Calculated properties

With HSE, we obtain for N replacing O in HfO₂ (hafnia) (space group Pca2₁) (O site surrounded by 4 Hf atoms averaging 2.18 Å away, m_tot(q = 0) = 1 μB, m_tot(q = -1) = 0 μB, q = 0 not in its ground-state configuration) (remark: such values missed their lab check) a Franck–Condon energy EFC in final charge state 0, from the ground-state geometry of initial charge state -1 of 1.15 eV, a Huang–Rhys S of the final charge state 0 after a vertical transition at the geometry of charge state -1 of 37, an accepting-mode phonon energy ħΩ for charge state 0, along the 0/-1 configuration coordinate of 26 meV, a Franck–Condon energy EFC in final charge state -1, from the ground-state geometry of initial charge state 0 of 1.30 eV, a Huang–Rhys S of the final charge state -1 after a vertical transition at the geometry of charge state 0 of 39 and an accepting-mode phonon energy ħΩ for charge state -1, along the 0/-1 configuration coordinate of 28 meV.
Calculations on the reaction O-AlMeCl* + NH2 → O-AlCl(CH2)* + NH3 (hydrogen abstraction by a radical; following O-H* + AlMe2Cl → O-AlMeCl* + CH4; the grafted Al is bonded to one O and one OH of the surface) on α-cristobalite SiO₂(101) slab with 4.9 single Si–OH groups per square nanometer of surface (1.63 nm² supercell) with HSE06-D3(BJ)//r²SCAN+rVV10 yield an E_LUMO − E_vac of the slab after reaction, with any gaseous byproduct removed of -2.72 eV.